Ca3Cr3P4O16 (P-1, triclinic); r²SCAN+U; Js 0.14 T
SnCeLi (P6_3mc, hexagonal); r²SCAN; Js 0.039 T; spin polarization at EF 18 %
PdNi3Fe (P-1, triclinic); r²SCAN; Js 1.10 T; spin polarization at EF -59 %
Sn2CoLa6S14 (P3, trigonal); r²SCAN; Js 0.063 T
Sr2MnF6 (P42/mnm); r²SCAN+U; Js 0.38 T
Co4BaAs12 (Im-3, cubic); r²SCAN; Js 0.079 T; spin polarization at EF 100 %
Al3RuCa2 (R-3m, rhombohedral); r²SCAN; Js 0.049 T; spin polarization at EF -8 %
GaIrHf (P-62m, hexagonal); r²SCAN; Js 0.017 T; spin polarization at EF 46 %
Np3PaCs4S12 (Im-3m, cubic); r²SCAN+rVV10; Js 0.12 T; spin polarization at EF 100 %
CrCoGeO6 (P4_2nm, tetragonal); r²SCAN+U; Js 0.14 T; spin polarization at EF 100 %
La3Ge2 (P4/mbm); r²SCAN; Js 0.064 T; spin polarization at EF 27 %
HfUSe4 (C2/m, monoclinic); r²SCAN+rVV10; Js 0.14 T; spin polarization at EF 100 %